At the HSE06+BSE level, Y2LuAlO6 [R-3] (on the lattice of La2LuAlO6) shows a refractive index at 589 nm with excitons of 2.077.
According to G0W0+BSE, BaSr$_{2}$HfSn$_{2}$O$_{9}$ [P3m1] has a refractive index at 589 nm with excitons of 2.049.
According to HSE06+BSE, GeSiO$_{4}$ [Cmmm] (sheared by +1.5% between the [001] and [100] axes) has a refractive index at 589 nm with excitons of 1.932.
According to HSE06+BSE, MgHgS$_{2}$ [R-3m] (-0.5% (0001) biaxial strain) has a refractive index at 589 nm with excitons of 2.723.
At the HSE06+BSE level, BaSr$_{3}$O$_{4}$ [Pm-3m] (pressure: 2 GPa) shows a refractive index at 589 nm with excitons of 2.020.
According to HSE06+BSE, InAlS$_{3}$ [R3c] (-4.5% strain along [0001], no Poisson relaxation) has a refractive index at 589 nm with excitons of 2.989.
At the HSE06+BSE level, HfGe3O8 [C2/m] shows a refractive index at 589 nm with excitons of 2.041.
Experimentally, unstrained Y2O3 (Ia-3) has a refractive index of 1.92 (at 589 nm). At the HSE06+BSE level, A-type yttrium sesquioxide (sheared by +1.8% between the [0001] and [11-20] axes) shows a refractive index at 589 nm with excitons of 2.167.
At the HSE06+BSE level, YGaO$_{3}$ [R32] shows a refractive index at 589 nm with excitons of 2.123.
Experiment gives unstrained Mg2SiO4 (forsterite) a refractive index of 1.65 (approximate mean index). At the HSE06+BSE level, Mg2SiO4 [Fd-3m] (+3% biaxial strain in the (110) plane) shows a refractive index at 589 nm with excitons of 1.757.
At the HSE06+BSE level, GaAlN2 [P4/mmm] (+1% biaxial strain in the (100) plane) shows a refractive index at 589 nm with excitons of 2.556.
Experimentally, unstrained SiC (6H, P63mc) has a refractive index of 2.7. According to G0W0+BSE, 6H-carborundum (biaxially strained by +2.4% in the (0001) plane, cell otherwise fixed) has a refractive index at 589 nm with excitons of 2.644.
According to HSE06+BSE, HfSnO$_{4}$ [C2/c] has a refractive index at 589 nm with excitons of 2.197.
At the G0W0+BSE level, Be$_{3}$CdSe$_{4}$ [P-43m] shows a refractive index at 589 nm with excitons of 2.601.
At the HSE06+BSE level, LiLa$_{2}$AgO$_{2}$Se$_{2}$ [P-4m2] shows a refractive index at 589 nm with excitons of 2.692.
In experiments on unstrained Ga2O3 (C2/m), the refractive index is 1.84 (single crystal, at 980 nm, lower of two values). According to G0W0+BSE, beta-Ga2O3 [C2/m] (+2% uniaxial strain along [010]) has a refractive index at 589 nm with excitons of 1.950.